Computed values

DFT (LDA) run on rhombohedral In4Al3Sb7 in R3m, R3m-ordered, unlike-pair fraction 14% (remark: doubtful: it includes the strain energy of another functional's geometry) finished: energy relative to the R3m order with 29% unlike pairs = 0.923 meV/atom
BLYP run on Ge5SSe3Te in R3m, R3m order with 7% unlike pairs (remark: doubtful: it includes the strain energy of another functional's geometry) finished: energy relative to the R3m order with 29% unlike pairs = 0.340 meV/atom
DFT-r2SCAN run on rhombohedral Hg4Zn3Te7 in R3m, R3m-ordered, unlike-pair fraction 14% finished: energy relative to the R3m order with 29% unlike pairs = 0.108 meV/atom
DFT-HSE06 run on MgPb3SnTe5 in R-3m, R3m order with 14% unlike pairs (remark: doubtful: it includes the strain energy of another functional's geometry) finished: energy relative to the R3m order with 29% unlike pairs = -1.004 meV/atom